Task: estimate the r²SCAN result for InZr2 (space group C2/m, monoclinic).
Answer: shortest interatomic distance d_min 3.079 Å

Q: What does HSE give for As4Ba3In2 (space group C2/m, monoclinic)?
A: The shortest interatomic distance d_min is 2.589 Å.

Q: What does HSE give for Ge3O8Zn2 (space group C2/m, monoclinic)?
A: The shortest interatomic distance d_min is 1.847 Å.

Q: What does r²SCAN give for Ag3Zn3Ga2 (space group C2/m)?
A: The shortest interatomic distance d_min is 2.576 Å.